Computed values

Crystal & Symmetry & Case & Theory & Remark & m_h* (harmonic average over directions) [m0] \\
\hline
H2SeO4 & P212121 & - & DFT (LDA) & doubtful & 4.410 \\
PbTaSbO6 & F-43m & - & DFT-PBEsol & doubtful & 1.604 \\
ordered SnS1.25Se0.75 & P3m1 & biaxially strained by +2.4% in the (0001) plane & GLLB-SC & - & 0.715 \\
ZrSi7C8 & R3m & - & GFN1-xTB (tight binding) & - & 1.283 \\